Computed values

r²SCAN-L predicts that Ga_Mg (site 1 of 2) in high-pressure clinoenstatite (magnesium metasilicate) (1/12 substitution) (remark: doubtful: it includes the strain energy of another functional's geometry) has a substitution energy of 5.14 eV.
HSE06 gives Ag_Ta in Ta2VO6 (space group P4_2/mnm, no. 136) (1/8 substitution) (remark: not the ground state; doubtful: it includes the strain energy of another functional's geometry) a substitution energy of 6.42 eV.
PBEsol predicts that a (0 1 0) slab of InAlPSb (space group Cc, no. 9) (film 12.7 angstroms in thickness) has an electron affinity of 4.12 eV.
HSE06 gives a (11-20) slab of InAl3As3Sb (space group R3m, no. 160) (film 4.2 angstroms in thickness) a calculated smallest direct gap of 2.516 eV.
PBEsol gives Sn3Mg2Se2Te3 (space group Immm, no. 71) a volume of 27.3 Å³ per atom.
HSE06+D3(BJ) predicts that V_Hf^0 (site 2 of 4) in Hf4SSe5Te2 (space group P3m1, no. 156) (supercell size: 36 atoms, reference: pure elements) (remark: doubtful: it includes the strain energy of another functional's geometry) has a formation energy of 5.48 eV.
BLYP gives a (1 1 0) slab of Sr2OsH6 (space group Fm-3m, no. 225) (film 10.7 angstroms in thickness) a calculated band gap of 1.53 eV.
HSE06 predicts that the (100) surface of WRh3 (space group I4/mmm) (7.6 Å film) has a calculated band gap of 0.00 eV.
PET-OMAD-S (machine-learned potential) gives a (1 1 0) slab of Nb4RhPt3 (space group P4/mmm, no. 123) (film 5.9 angstroms in thickness) a surface energy of 2.48 J/m².
SOGGA predicts that La3Cu2Al3 (space group P2_1/m, no. 11) has a density of states within about 0.4 eV of the Fermi level of 0.783 states/eV per atom.
PET-OMat-S (machine-learned potential) predicts that Hf2Ta2GaSi (space group C2) has a shear modulus (Hill average) of 89.43 GPa, a Young's modulus (Hill average) of 225.7 GPa, an energy of mixing from HfTaGa and HfTaSi in the Ima2 structure of 0.863 meV/atom, a Poisson's ratio (Hill average) of 0.262, a longitudinal speed of sound in a polycrystal of 4.676 km/s and a transverse speed of sound in a polycrystal of 2.655 km/s.
HSE06 gives Pb_Sb in Hf5GaSb3 (space group P6_3/mcm, no. 193) (1/12 substitution) a density of states within about 0.4 eV of the Fermi level of 0.320 states/eV per atom.